Simulation summary

Crystal & Symmetry & Functional & Remark & ω_max(Γ) [cm-1] \\
\hline
LuFe2Si2 & I4/mmm & HSE06 hybrid DFT & without LO-TO splitting & 462 \\